Computed values

| crystal | space group | functional | result |
|---|---|---|---|
| Rh3Ni3Cu2Al8 | P4/mmm | PBEsol | average DOS within approximately ±0.4 eV of the Fermi level 0.381 states/eV per atom; Hill-averaged shear modulus GH 79.15 GPa; E_Hill 206.4 GPa; second-order elastic constant C11 305.3 GPa; second-order elastic constant C12 73.21 GPa; second-order elastic constant C13 148.8 GPa |
| Cr2MoAg12 | I4/m | MVS | average DOS within approximately ±0.4 eV of the Fermi level 0.496 states/eV per atom; spin polarization ratio near the Fermi energy 21.94 %; maximum local spin moment 4.012 Bohr magnetons |